{"compound": "YAu2Ga2", "space_group": "I4/mmm", "method": "r2SCAN", "volume [Å³ per atom]": 19.6}
{"compound": "CaFe₂O₄", "space_group": "P-6, No. 174", "method": "r²SCAN+U", "density [g/cm³]": 4.74, "energy above competing phases [meV/atom]": 60, "lab value": "CaFe2O4 (Pnma): density = 4.68 g/cm³"}
{"compound": "U₄Ru₇Ge₆", "space_group": "Im-3m, No. 229", "method": "r2SCAN", "net magnetic moment [μB per atom]": 0.39}
{"compound": "Cs₃LiPb₄", "space_group": "Cmcm, No. 63", "method": "r2SCAN", "density [g/cm³]": 5.38, "cohesive energy [eV/atom]": 2.24}
{"compound": "Lu3CuSiS7", "space_group": "P63", "method": "r²SCANh", "volume [Å³ per atom]": 19.4}
{"compound": "Li₈Sr₂Ga₉", "space_group": "R3m, No. 160", "method": "r2SCAN", "formation energy [eV per atom]": -0.34}
{"compound": "V₂O₂N", "space_group": "C2/c, No. 15", "method": "r2SCAN", "net magnetic moment [μB per atom]": 0.60}
{"compound": "Ni3Al4", "space_group": "P4/mmm", "method": "PBE", "net magnetic moment [μB per atom]": 0.00}
{"compound": "K2MgBr4", "space_group": "Cmmm", "method": "r²SCAN+rVV10", "shear modulus [GPa]": 9, "Young's modulus [GPa]": 23}
{"compound": "YbZnSi", "space_group": "P6₃/mmc, No. 194", "method": "HSE06", "volume [Å³ per atom]": 21.0}
{"compound": "Na₂VS₂F", "space_group": "P-3m1, No. 164", "method": "r2SCAN", "net magnetic moment [μB per atom]": 0.00}
{"compound": "ScHf₂B₅C", "space_group": "Amm2, No. 38", "method": "r2SCAN", "net magnetic moment [μB per atom]": 0.00}
{"compound": "Sr₂MnTaO₆", "space_group": "I4/m, No. 87", "method": "HSE06", "computed band gap [eV]": 2.52}
{"compound": "HfFeGe", "space_group": "P-62m, No. 189", "method": "r2SCAN", "density [g/cm³]": 10.90, "cohesive energy [eV/atom]": 5.51, "states at Fermi level [per eV per atom]": 0.35}
{"compound": "RbK₃Br₄", "space_group": "Pm-3m, No. 221", "method": "r2SCAN", "formation energy [eV per atom]": -1.98}
{"compound": "As₂S", "space_group": "P2₁/m, No. 11", "method": "r²SCAN+rVV10", "formation energy [eV per atom]": -0.04}
{"compound": "Li2LaNiO4", "space_group": "I-42m", "method": "r²SCAN+U", "volume [Å³ per atom]": 11.5}
{"compound": "TaNi2Ir", "space_group": "Cmcm", "method": "r2SCAN", "formation energy [eV per atom]": -0.50}
{"compound": "D03-ordered Fe₃Be", "method": "r2SCAN", "largest atomic moment [μB]": 2.81, "magnetisation [T]": 2.04, "size of the spin polarisation at Fermi level [%]": 49, "lead of parallel spins over the best other order [meV per magnetic atom]": 119}
{"compound": "FeGaCl3", "space_group": "P-1", "method": "r²SCAN+U+rVV10", "formation energy [eV per atom]": -0.98}
{"compound": "NiCo₂O₂F₄", "space_group": "P4₂/mnm, No. 136", "method": "a test of r²SCAN+U's magnetic order (no splitting calculated)", "mean altermagnetic splitting in HSE06 [eV]": 0.000}
{"compound": "Cr2NbO5F", "space_group": "P1", "method": "r²SCAN+rVV10", "net magnetic moment [μB per atom]": 0.00}
{"compound": "charge-disproportionated CaFeO₃", "method": "PBE0", "computed least direct gap [eV]": 2.29, "density [g/cm³]": 4.52}
{"compound": "KVF₆", "space_group": "Fm-3m, No. 225", "method": "r²SCAN+U", "volume [Å³ per atom]": 21.7}